vdW-DF-C09 run on strontium tantalum oxide (SrTa3O6) (R3m, no. 160), neutral V_Ta, periodic cell with 50 atoms finished: D(E) averaged from about 0.4 eV below to about 0.4 eV above EF = 0.364 states/eV per atom
r²SCAN run on MnZnGa2 intermetallic (P4/mmm, no. 123), Cu_Zn, 1 out of 8 finished: D(E) averaged from about 0.4 eV below to about 0.4 eV above EF = 0.250 states/eV per atom, net spin magnetisation per cell = 0.000 Bohr magnetons, largest local magnetic moment (spin contribution) = 3.665 Bohr magnetons
MS-B86bl run on PdSe (palladium(II) selenide) (P42/mmc, no. 131), As_Se, doped with 2.78% arsenic finished: D(E) averaged from about 0.4 eV below to about 0.4 eV above EF = 0.414 states/eV per atom
GGA-PBEsol run on Co3IrAl3Ga (Pmmm) finished: D(E) averaged from about 0.4 eV below to about 0.4 eV above EF = 0.463 states/eV per atom, degree of spin polarisation around EF = 3.09 %, Hill-averaged shear modulus GH = 110.2 GPa, VRH Young's modulus = 280.8 GPa, highest Gamma-point phonon wavenumber of the calculated cell = 411.6 cm-1, largest local magnetic moment (spin contribution) = 0.141 Bohr magnetons